Computed values

PBEsol + non-self-consistent spin-orbit coupling on rescaled r2SCAN geometries run on MoP (space group P-6m2), free-standing [10-10] nanowire (d = 0.92 nm), wire stoichiometry Mo13P13, 26 atoms in the 1D unit cell, temperature 300 K, axial current flow (remark: not checked against measurements; functionals differ widely on its moments) finished: ballistic-limit conductance (chemical potential shift Δμ = -0.2 eV) = 3.47 G₀, ballistic-limit conductance (chemical potential shift Δμ = -0.1 eV) = 2.72 G₀, ballistic-limit conductance (chemical potential shift Δμ = +0.1 eV) = 3.62 G₀, ballistic-limit conductance (chemical potential shift Δμ = +0.2 eV) = 4.10 G₀
r2SCAN meta-GGA run on AlRu (space group Pm-3m), free-standing [110] nanowire (d = 1.52 nm), wire stoichiometry Al29Ru29, 58 atoms in the 1D unit cell, temperature 300 K, axial current flow (remark: not checked against measurements; magnetic here, unlike the bulk, perhaps spuriously; functionals differ widely on its moments; the k-mesh may miscount a channel) finished: conductance in the ballistic limit = 13.4 G₀, ballistic conductance normalised to cross-sectional area = 0.570 ×10¹⁵ S/m², ballistic conductance per unit area relative to bulk = 0.419, relative conductivity σ/σ_bulk (constant-τ approximation, same τ for both) = 0.212, majority-spin ballistic conductance fraction G_maj/(G_maj + G_min) = 51 %
PBEsol + non-self-consistent spin-orbit coupling on rescaled r2SCAN geometries run on NbSi2 (space group P6_222), free-standing [0001] nanowire (d = 0.65 nm), wire stoichiometry Nb5Si10, 15 atoms in the 1D unit cell, temperature 300 K, axial current flow (remark: not checked against measurements; partly reconstructed from the ideal cut) finished: conductance in the ballistic limit = 2.59 G₀, ballistic conductance normalised to cross-sectional area = 0.607 ×10¹⁵ S/m², ballistic conductance per unit area relative to bulk = 1.73, relative conductivity σ/σ_bulk (constant-τ approximation, same τ for both) = 1.30
RPBE on rescaled r2SCAN geometries run on ScAl3 (space group Pm-3m), free-standing [110] nanowire (d = 1.16 nm), wire stoichiometry Al27Sc9, 36 atoms in the 1D unit cell, temperature 300 K, axial current flow (remark: not checked against measurements) finished: conductance in the ballistic limit = 5.17 G₀, ballistic conductance normalised to cross-sectional area = 0.368 ×10¹⁵ S/m², ballistic conductance per unit area relative to bulk = 0.654, relative conductivity σ/σ_bulk (constant-τ approximation, same τ for both) = 0.183
RPBE on rescaled r2SCAN geometries run on AlMo3 (space group Pm-3n), free-standing [111] nanowire (d = 0.6 nm), wire stoichiometry Al4Mo12, 16 atoms in the 1D unit cell, temperature 300 K, axial current flow (remark: not checked against measurements; functionals differ widely on its moments; its moments gain little, and may vanish with more k-points) finished: conductance in the ballistic limit = 0.918 G₀, ballistic conductance normalised to cross-sectional area = 0.247 ×10¹⁵ S/m², ballistic conductance per unit area relative to bulk = 0.492, relative conductivity σ/σ_bulk (constant-τ approximation, same τ for both) = 0.166, majority-spin ballistic conductance fraction G_maj/(G_maj + G_min) = 51 %
r2SCAN meta-GGA run on RhSi (space group P2_13), free-standing [100] nanowire (d = 0.59 nm), wire stoichiometry Rh5Si5, 10 atoms in the 1D unit cell, temperature 300 K, axial current flow (remark: not checked against measurements; partly reconstructed from the ideal cut) finished: conductance in the ballistic limit = 1.00 G₀, ballistic conductance normalised to cross-sectional area = 0.283 ×10¹⁵ S/m², ballistic conductance per unit area relative to bulk = 2.95, relative conductivity σ/σ_bulk (constant-τ approximation, same τ for both) = 6.45
r2SCAN meta-GGA run on PtSi (space group Pnma), free-standing [001] nanowire (d = 0.62 nm), wire stoichiometry Pt6Si6, 12 atoms in the 1D unit cell, temperature 300 K, axial current flow (remark: not checked against measurements; partly reconstructed from the ideal cut) finished: ballistic-limit conductance (chemical potential shift Δμ = -0.2 eV) = 1.22 G₀, ballistic-limit conductance (chemical potential shift Δμ = -0.1 eV) = 0.747 G₀, ballistic-limit conductance (chemical potential shift Δμ = +0.1 eV) = 0.780 G₀, ballistic-limit conductance (chemical potential shift Δμ = +0.2 eV) = 1.32 G₀
PBEsol on rescaled r2SCAN geometries run on Mo (space group Im-3m), free-standing 0.86 nm diameter [111] nanowire, 10 atoms per repeat, 300 K, current along the wire (remark: not checked against measurements; functionals differ widely on its moments; the k-mesh may miscount a channel) finished: ballistic-limit conductance (chemical potential shift Δμ = -0.2 eV) = 9.11 G₀, ballistic-limit conductance (chemical potential shift Δμ = -0.1 eV) = 9.55 G₀, ballistic-limit conductance (chemical potential shift Δμ = +0.1 eV) = 11.8 G₀, ballistic-limit conductance (chemical potential shift Δμ = +0.2 eV) = 14.1 G₀
r2SCAN meta-GGA run on Au (space group Fm-3m), free-standing 0.47 nm diameter [100] nanowire, 4 atoms per repeat, 300 K, current along the wire (remark: not checked against measurements) finished: conductance in the ballistic limit = 3.00 G₀, ballistic conductance normalised to cross-sectional area = 1.36 ×10¹⁵ S/m², ballistic conductance per unit area relative to bulk = 1.57, relative conductivity σ/σ_bulk (constant-τ approximation, same τ for both) = 0.992
DFT (PBEsol) run on Pt (space group Fm-3m), free-standing [111] nanowire (d = 0.58 nm), longitudinal transport at 300 K, 12 atoms per period (remark: not checked against measurements; its moments gain little, and may vanish with more k-points) finished: conductance in the ballistic limit = 4.67 G₀, ballistic conductance normalised to cross-sectional area = 1.36 ×10¹⁵ S/m², ballistic conductance per unit area relative to bulk = 0.646, relative conductivity σ/σ_bulk (constant-τ approximation, same τ for both) = 0.309, majority-spin ballistic conductance fraction G_maj/(G_maj + G_min) = 51 %
r2SCAN meta-GGA run on TaN (space group P-6m2), free-standing 0.92 nm diameter [2-1-10] nanowire, 18 atoms per repeat, as Ta9N9, 300 K, current along the wire (remark: not checked against measurements; magnetic here, unlike the bulk, perhaps spuriously; functionals differ widely on its moments) finished: ballistic-limit conductance (chemical potential shift Δμ = -0.2 eV) = 4.06 G₀, ballistic-limit conductance (chemical potential shift Δμ = -0.1 eV) = 4.08 G₀, ballistic-limit conductance (chemical potential shift Δμ = +0.1 eV) = 4.45 G₀, ballistic-limit conductance (chemical potential shift Δμ = +0.2 eV) = 4.46 G₀
r2SCAN meta-GGA run on AlRh (space group Pm-3m), free-standing [110] nanowire (d = 1.52 nm), wire stoichiometry Al29Rh29, 58 atoms in the 1D unit cell, temperature 300 K, axial current flow (remark: not checked against measurements; magnetic here, unlike the bulk, perhaps spuriously; its moments gain little, and may vanish with more k-points; the k-mesh may miscount a channel) finished: conductance in the ballistic limit = 7.79 G₀, ballistic conductance normalised to cross-sectional area = 0.332 ×10¹⁵ S/m², ballistic conductance per unit area relative to bulk = 0.807, relative conductivity σ/σ_bulk (constant-τ approximation, same τ for both) = 0.448, majority-spin ballistic conductance fraction G_maj/(G_maj + G_min) = 51 %
r2SCAN meta-GGA run on W (space group Im-3m), free-standing [111] nanowire (d = 0.86 nm), longitudinal transport at 300 K, 10 atoms per period (remark: not checked against measurements) finished: ballistic-limit conductance (chemical potential shift Δμ = -0.2 eV) = 9.12 G₀, ballistic-limit conductance (chemical potential shift Δμ = -0.1 eV) = 9.17 G₀, ballistic-limit conductance (chemical potential shift Δμ = +0.1 eV) = 10.7 G₀, ballistic-limit conductance (chemical potential shift Δμ = +0.2 eV) = 11.6 G₀
RPBE on rescaled r2SCAN geometries run on WSi2 (space group I4/mmm), free-standing 0.63 nm diameter [001] nanowire, 18 atoms per repeat, as W6Si12, 300 K, current along the wire (remark: not checked against measurements) finished: ballistic-limit conductance (chemical potential shift Δμ = -0.2 eV) = 2.67 G₀, ballistic-limit conductance (chemical potential shift Δμ = -0.1 eV) = 2.45 G₀, ballistic-limit conductance (chemical potential shift Δμ = +0.1 eV) = 1.82 G₀, ballistic-limit conductance (chemical potential shift Δμ = +0.2 eV) = 1.98 G₀
RPBE on rescaled r2SCAN geometries run on Rh (space group Fm-3m), free-standing 0.98 nm diameter [100] nanowire, 21 atoms per repeat, 300 K, current along the wire (remark: not checked against measurements; functionals differ widely on its moments) finished: ballistic-limit conductance (chemical potential shift Δμ = -0.2 eV) = 10.6 G₀, ballistic-limit conductance (chemical potential shift Δμ = -0.1 eV) = 11.1 G₀, ballistic-limit conductance (chemical potential shift Δμ = +0.1 eV) = 10.1 G₀, ballistic-limit conductance (chemical potential shift Δμ = +0.2 eV) = 12.1 G₀
r2SCAN meta-GGA run on MoSi2 (space group I4/mmm), free-standing [100] nanowire (d = 0.46 nm), wire stoichiometry Mo2Si2, 4 atoms in the 1D unit cell, temperature 300 K, axial current flow (remark: not checked against measurements; magnetic here, unlike the bulk, perhaps spuriously; functionals differ widely on its moments; another spin state competes) finished: ballistic-limit conductance (chemical potential shift Δμ = -0.2 eV) = 3.04 G₀, ballistic-limit conductance (chemical potential shift Δμ = -0.1 eV) = 2.04 G₀, ballistic-limit conductance (chemical potential shift Δμ = +0.1 eV) = 1.84 G₀, ballistic-limit conductance (chemical potential shift Δμ = +0.2 eV) = 2.00 G₀
r2SCAN meta-GGA run on Nb (space group Im-3m), free-standing [111] nanowire (d = 1.97 nm), longitudinal transport at 300 K, 48 atoms per period (remark: not checked against measurements; the k-mesh may miscount a channel) finished: ballistic-limit conductance (chemical potential shift Δμ = -0.2 eV) = 32.1 G₀, ballistic-limit conductance (chemical potential shift Δμ = -0.1 eV) = 33.5 G₀, ballistic-limit conductance (chemical potential shift Δμ = +0.1 eV) = 34.4 G₀, ballistic-limit conductance (chemical potential shift Δμ = +0.2 eV) = 32.7 G₀
PBEsol + non-self-consistent spin-orbit coupling on rescaled r2SCAN geometries run on NbP (space group I4_1md), free-standing [100] nanowire (d = 0.49 nm), wire stoichiometry Nb2P2, 4 atoms in the 1D unit cell, temperature 300 K, axial current flow (remark: not checked against measurements) finished: ballistic-limit conductance (chemical potential shift Δμ = -0.2 eV) = 1.98 G₀, ballistic-limit conductance (chemical potential shift Δμ = -0.1 eV) = 1.24 G₀, ballistic-limit conductance (chemical potential shift Δμ = +0.1 eV) = 0.913 G₀, ballistic-limit conductance (chemical potential shift Δμ = +0.2 eV) = 0.998 G₀
r2SCAN meta-GGA run on Al (space group Fm-3m), free-standing [110] nanowire (d = 0.46 nm), longitudinal transport at 300 K, 3 atoms per period (remark: not checked against measurements) finished: conductance in the ballistic limit = 4.07 G₀, ballistic conductance normalised to cross-sectional area = 1.87 ×10¹⁵ S/m², ballistic conductance per unit area relative to bulk = 1.36, relative conductivity σ/σ_bulk (constant-τ approximation, same τ for both) = 0.732
PBEsol on rescaled r2SCAN geometries run on NbAs (space group I41md), free-standing 1.02 nm diameter [100] nanowire, 16 atoms per repeat, as Nb8As8, 300 K, current along the wire (remark: not checked against measurements; partly reconstructed from the ideal cut; very sensitive to the Fermi level) finished: conductance in the ballistic limit = 2.10 G₀, ballistic conductance normalised to cross-sectional area = 0.202 ×10¹⁵ S/m², ballistic conductance per unit area relative to bulk = 3.72, relative conductivity σ/σ_bulk (constant-τ approximation, same τ for both) = 1.19, majority-spin ballistic conductance fraction G_maj/(G_maj + G_min) = 43 %
PBEsol + non-self-consistent spin-orbit coupling on rescaled r2SCAN geometries run on IrAl (space group Pm-3m), free-standing 1.56 nm diameter [111] nanowire, 74 atoms per repeat, as Al37Ir37, 300 K, current along the wire (remark: not checked against measurements; the k-mesh may miscount a channel) finished: ballistic-limit conductance (chemical potential shift Δμ = -0.2 eV) = 6.69 G₀, ballistic-limit conductance (chemical potential shift Δμ = -0.1 eV) = 7.75 G₀, ballistic-limit conductance (chemical potential shift Δμ = +0.1 eV) = 5.17 G₀, ballistic-limit conductance (chemical potential shift Δμ = +0.2 eV) = 6.43 G₀
PBEsol on rescaled r2SCAN geometries run on Ni2Si (space group Pnma), free-standing 0.57 nm diameter [010] nanowire, 9 atoms per repeat, as Ni6Si3, 300 K, current along the wire (remark: not checked against measurements) finished: conductance in the ballistic limit = 2.52 G₀, ballistic conductance normalised to cross-sectional area = 0.756 ×10¹⁵ S/m², ballistic conductance per unit area relative to bulk = 1.14, relative conductivity σ/σ_bulk (constant-τ approximation, same τ for both) = 0.762
r2SCAN on rescaled PBEsol geometries run on Co (space group P6_3/mmc), free-standing [0001] nanowire (d = 0.58 nm), longitudinal transport at 300 K, 10 atoms per period (remark: not checked against measurements; a lower magnetic state may have been missed; another spin state competes) finished: ballistic-limit conductance (chemical potential shift Δμ = -0.2 eV) = 4.58 G₀, ballistic-limit conductance (chemical potential shift Δμ = -0.1 eV) = 4.49 G₀, ballistic-limit conductance (chemical potential shift Δμ = +0.1 eV) = 4.78 G₀, ballistic-limit conductance (chemical potential shift Δμ = +0.2 eV) = 5.59 G₀
r2SCAN meta-GGA run on Ru (space group P6_3/mmc), free-standing [2-1-10] nanowire (d = 0.94 nm), longitudinal transport at 300 K, 14 atoms per period (remark: not checked against measurements; magnetic here, unlike the bulk, perhaps spuriously; functionals differ widely on its moments; its moments gain little, and may vanish with more k-points) finished: ballistic-limit conductance (chemical potential shift Δμ = -0.2 eV) = 13.7 G₀, ballistic-limit conductance (chemical potential shift Δμ = -0.1 eV) = 14.2 G₀, ballistic-limit conductance (chemical potential shift Δμ = +0.1 eV) = 14.8 G₀, ballistic-limit conductance (chemical potential shift Δμ = +0.2 eV) = 14.9 G₀